Simulation summary

With r2SCAN with hybrid band edges, we obtain for the amorphous Si0.7Hf0.3O2/InSb heterojunction (remark: a learned potential made the glass; this method failed its lab check) a ΔE_c (Si0.7Hf0.3O2 relative to InSb) of 4.576 eV and a ΔE_v (InSb relative to Si0.7Hf0.3O2) of 3.854 eV.
Calculations on the ScPt(110)/SrO(100) contact with r2SCAN+rVV10 with HSE06 band edges (remark: this method failed a lab check: a barrier's change between two metals on one substrate) yield an electron Schottky barrier of 0.94 eV and a hole Schottky barrier of 3.84 eV.
With r2SCAN with HSE06 band edges, we obtain for Ge(110) with a Nb3Ga overlayer (remark: this method failed its lab check) an electron Schottky barrier of 0.49 eV and a hole Schottky barrier of 0.17 eV.
With r2SCAN with HSE06 band edges, we obtain for AlGaN2(0001) with a ZrZn overlayer (remark: this method failed its lab check) an electron Schottky barrier of 1.26 eV and a hole Schottky barrier of 2.93 eV.
Calculations on AlGaAs2(110) with a TiAl overlayer with r2SCAN with HSE06 band edges (remark: this method failed a lab check: a barrier's change between two contacts on one III–V crystal; this method failed a lab check: a barrier's change between two nitrides or other such compounds on Si or Ge) yield an electron Schottky barrier of 0.58 eV and a hole Schottky barrier of 1.15 eV.
With r2SCAN+rVV10 with HSE06 band edges, we obtain for the tetragonal MoO2(101)/ferroelectric orthorhombic HfO2(210) contact (remark: this method failed a lab check: a barrier's change between two metals on one substrate) an electron Schottky barrier of 2.32 eV and a hole Schottky barrier of 3.72 eV.
Calculations on GaAs(110) with a CoSn2 overlayer with r2SCAN with HSE06 band edges (remark: this method failed its lab check) yield an electron Schottky barrier of 0.60 eV and a hole Schottky barrier of 0.63 eV.
Calculations on 1L MoSe2/AuIn2(111) with r2SCAN+rVV10 with HSE06 band edges (remark: this method failed a lab check: a barrier's change between two contacts, against spectra) yield an electron Schottky barrier of 0.639 eV and a hole Schottky barrier of 1.166 eV.